First-principles data

| Compound | Symmetry | System | Theory | Remark | Result |
|---|---|---|---|---|---|
| 4H-SiC | P63mc | K on Si's site, on the 2a site with 4 C neighbours at a mean 1.88 Å, with the pure elements as reservoirs | rev-vdW-DF2 with HSE06 band edges | not converged with the cell's size; not checked against measurements | formation energy with Fermi level in mid gap 9.39 eV; most stable charge with Fermi level in mid gap 0.00 e |
| CuAu-ordered GaAlAs2 | P-4m2 | Cr on Ga's site, an ordered alloy, with the pure elements as reservoirs | rev-vdW-DF2 with HSE06 band edges | not checked against measurements | formation energy with Fermi level in mid gap 1.84 eV; most stable charge with Fermi level in mid gap 0.00 e |
| zinc-blende AlAs | F-43m | Ge on As's site, with the pure elements as reservoirs | rev-vdW-DF2 with HSE06 band edges | not checked against measurements | formation energy with Fermi level in mid gap 1.62 eV; most stable charge with Fermi level in mid gap -1 e |
| cubic BAs | F4̄3m, no. 216 | Ge_B center, Δμ_i = 0 for all elements, relative to the elemental phases | rev-vdW-DF2 with HSE06 band edges | not checked against measurements | formation energy with Fermi level in mid gap 2.25 eV; most stable charge with Fermi level in mid gap 1 e |
| ordered Hf₀.₅Zr₀.₅O₂ | P1̄, no. 2 | Si_Hf center, ordered structure, atoms exchanged with the bulk elements | DFT-HSE06 | a hybrid suits this metal reservoir poorly; not checked against measurements | formation energy with Fermi level in mid gap 4.69 eV; most stable charge with Fermi level in mid gap 0.00 e; formation energy with Fermi level at valence band top (charge +4) 1.08 eV; formation energy with Fermi level at valence band top (charge +2) 2.26 eV; formation energy with Fermi level at valence band top (charge 0) 4.69 eV; formation energy with Fermi level at valence band top (charge -1) 9.46 eV |
| alpha-quartz SiO2 | P3221 | F on O's site, with the pure elements as reservoirs | r2SCAN with HSE06 band edges | not checked against measurements | formation energy with Fermi level in mid gap 1.25 eV; most stable charge with Fermi level in mid gap 1 e |
| corundum (Al₂O₃) | - | Cu_Al center, Δμ_i = 0 for all elements, relative to the elemental phases | r2SCAN with HSE06 band edges | not checked against measurements | formation energy with Fermi level in mid gap 6.31 eV; most stable charge with Fermi level in mid gap -1 e |
| ZnInGaO4 | R3m | Bi on In's site, with the pure elements as reservoirs | rev-vdW-DF2 with HSE06 band edges | not checked against measurements | formation energy with Fermi level in mid gap 1.58 eV; most stable charge with Fermi level in mid gap 1 e |
| ferroelectric orthorhombic ZrO₂ | - | Ir_Zr center, Δμ_i = 0 for all elements, relative to the elemental phases | r2SCAN with HSE06 band edges | not checked against measurements | formation energy with Fermi level in mid gap 10.11 eV; most stable charge with Fermi level in mid gap -1 e |
| 3R-InSe | - | P_Se center, Wyckoff site 3a, coordination number 3 with In ligands, mean distance 2.65 Å, each chemical potential equal to the energy per atom of the pure element | DFT-HSE06 | not checked against measurements | formation energy with Fermi level in mid gap 1.56 eV; most stable charge with Fermi level in mid gap -1 e; formation energy with Fermi level at valence band top (charge 0) 1.99 eV; formation energy with Fermi level at valence band top (charge -1) 2.14 eV |
| 2H-MoSe₂ | - | Nb_Mo center, Δμ_i = 0 for all elements, relative to the elemental phases | DFT-HSE06 | a hybrid suits this metal reservoir poorly; not checked against measurements | formation energy with Fermi level in mid gap -1.24 eV; most stable charge with Fermi level in mid gap -1 e; formation energy with Fermi level at valence band top (charge 0) -0.70 eV; formation energy with Fermi level at valence band top (charge -1) -0.53 eV |
| Si2ON2 | Cmc21 | H on N's site, with the pure elements as reservoirs | DFT-HSE06 | not checked against measurements | formation energy with Fermi level in mid gap 5.04 eV; most stable charge with Fermi level in mid gap 0.00 e; formation energy with Fermi level at valence band top (charge +2) 1.05 eV; formation energy with Fermi level at valence band top (charge 0) 5.04 eV; formation energy with Fermi level at valence band top (charge -2) 14.93 eV |
| c-Si | - | Ba_Si center, Δμ_i = 0 for all elements, relative to the elemental phases | DFT-HSE06 | not converged with the cell's size; not checked against measurements | formation energy with Fermi level in mid gap 3.70 eV; most stable charge with Fermi level in mid gap 0.00 e; formation energy with Fermi level at valence band top (charge +1) 3.25 eV; formation energy with Fermi level at valence band top (charge 0) 3.70 eV; formation energy with Fermi level at valence band top (charge -1) 4.50 eV |
| rhombohedral GeTe | - | Co_Ge center, Δμ_i = 0 for all elements, relative to the elemental phases | rev-vdW-DF2 with HSE06 band edges | not checked against measurements | formation energy with Fermi level in mid gap 0.80 eV; most stable charge with Fermi level in mid gap -3 e |
| cubic SrTiO₃ | Pm3̄m, no. 221 | Si_O center, Δμ_i = 0 for all elements, relative to the elemental phases | DFT-HSE06 | the perfect host is probably unstable at 0 K; an unsure finite-size correction; not checked against measurements | formation energy with Fermi level in mid gap 0.11 eV; most stable charge with Fermi level in mid gap 6 e; formation energy with Fermi level at valence band top (charge +6) -9.88 eV |
| GeSi3 | P-4m2 | W on Si's site, an ordered alloy, on the 1c site with 4 Si neighbours at a mean 2.36 Å, with the pure elements as reservoirs | r2SCAN with HSE06 band edges | not checked against measurements | formation energy with Fermi level in mid gap 3.48 eV; most stable charge with Fermi level in mid gap 0.00 e |
| B-Ta₂O₅ | - | C_Ta center, Δμ_i = 0 for all elements, relative to the elemental phases | DFT-HSE06 | a hybrid suits this metal reservoir poorly; not checked against measurements | formation energy with Fermi level in mid gap 7.83 eV; most stable charge with Fermi level in mid gap -1 e; formation energy with Fermi level at valence band top (charge -1) 10.21 eV |
| cubic ZnSe | - | Nᵢ center, Δμ_i = 0 for all elements, relative to the elemental phases | r2SCAN with HSE06 band edges | a lower state may be missing; not checked against measurements | formation energy with Fermi level in mid gap 3.75 eV; most stable charge with Fermi level in mid gap 0.00 e |
| tetragonal BaTiO3 | P4mm | P on Ti's site, with the pure elements as reservoirs | rev-vdW-DF2 with HSE06 band edges | the perfect host is probably unstable at 0 K; not checked against measurements | formation energy with Fermi level in mid gap 3.13 eV; most stable charge with Fermi level in mid gap 1 e |
| Ge-I | - | B_Ge center, Δμ_i = 0 for all elements, relative to the elemental phases | rev-vdW-DF2 with HSE06 band edges | an unsure finite-size correction; not checked against measurements | formation energy with Fermi level in mid gap 0.36 eV; most stable charge with Fermi level in mid gap -1 e |
| zinc-blende InSb | F-43m | H on Sb's site, with the pure elements as reservoirs | r2SCAN+rVV10 with HSE06 band edges | an unsure finite-size correction; not checked against measurements | formation energy with Fermi level in mid gap 2.59 eV; most stable charge with Fermi level in mid gap 0.00 e |
| α-Ga₂O₃ | - | Cl_O center, Δμ_i = 0 for all elements, relative to the elemental phases | rev-vdW-DF2 with HSE06 band edges | not converged with the cell's size; not checked against measurements | formation energy with Fermi level in mid gap 3.11 eV; most stable charge with Fermi level in mid gap 1 e |
| zinc-blende InP | F4̄3m, no. 216 | As_In center, Δμ_i = 0 for all elements, relative to the elemental phases | rev-vdW-DF2 with HSE06 band edges | not checked against measurements | formation energy with Fermi level in mid gap 1.77 eV; most stable charge with Fermi level in mid gap 1 e |
| zinc-blende InAs | F-43m | Rh on In's site, with the pure elements as reservoirs | r2SCAN+rVV10 with HSE06 band edges | a lower state may be missing; not checked against measurements | formation energy with Fermi level in mid gap 1.78 eV; most stable charge with Fermi level in mid gap 1 e |
| rhombohedral Sb2Te3 | R-3m | Ta on Sb's site, with the pure elements as reservoirs | DFT-HSE06 | an unsure finite-size correction; a hybrid suits this metal reservoir poorly; not checked against measurements | formation energy with Fermi level in mid gap 0.01 eV; most stable charge with Fermi level in mid gap 2 e; formation energy with Fermi level at valence band top (charge +2) -0.42 eV; formation energy with Fermi level at valence band top (charge +1) -0.17 eV; formation energy with Fermi level at valence band top (charge 0) 0.21 eV |
| zinc-blende CdTe | F-43m | Cu on Cd's site, with the pure elements as reservoirs | r2SCAN+rVV10 with HSE06 band edges | not checked against measurements | formation energy with Fermi level in mid gap 1.27 eV; most stable charge with Fermi level in mid gap -1 e |
| alpha-TeO₂ | - | Si_Te center, Δμ_i = 0 for all elements, relative to the elemental phases | DFT-HSE06 | not checked against measurements | formation energy with Fermi level in mid gap -4.20 eV; most stable charge with Fermi level in mid gap 0.00 e; formation energy with Fermi level at valence band top (charge 0) -4.20 eV; formation energy with Fermi level at valence band top (charge -2) 2.11 eV |
| hexagonal La2O3 | P-3m1 | Hf on La's site, with the pure elements as reservoirs | rev-vdW-DF2 with HSE06 band edges | not checked against measurements | formation energy with Fermi level in mid gap 0.12 eV; most stable charge with Fermi level in mid gap 1 e |
| Ta3N5 | Cmcm | interstitial Co, with the pure elements as reservoirs | r2SCAN with HSE06 band edges | a lower state may be missing; not checked against measurements | formation energy with Fermi level in mid gap 0.23 eV; most stable charge with Fermi level in mid gap 1 e |
| zircon (ZrSiO₄) | - | Al_Si center, Δμ_i = 0 for all elements, relative to the elemental phases | rev-vdW-DF2 with HSE06 band edges | not checked against measurements | formation energy with Fermi level in mid gap 0.57 eV; most stable charge with Fermi level in mid gap -1 e |
| ordered In₀.₇₅Al₀.₂₅As | P4̄3m, no. 215 | Crᵢ center, ordered structure, atoms exchanged with the bulk elements | r2SCAN+rVV10 with HSE06 band edges | a lower state may be missing; not checked against measurements | formation energy with Fermi level in mid gap 1.14 eV; most stable charge with Fermi level in mid gap 1 e |
| beta-Si₃N₄ | P6₃/m, no. 176 | Mn_Si center, Δμ_i = 0 for all elements, relative to the elemental phases | DFT-HSE06 | a hybrid suits this metal reservoir poorly; not checked against measurements | formation energy with Fermi level in mid gap 2.68 eV; most stable charge with Fermi level in mid gap -1 e; formation energy with Fermi level at valence band top (charge +1) 3.45 eV; formation energy with Fermi level at valence band top (charge 0) 4.07 eV; formation energy with Fermi level at valence band top (charge -1) 5.57 eV; formation energy with Fermi level at valence band top (charge -2) 8.45 eV |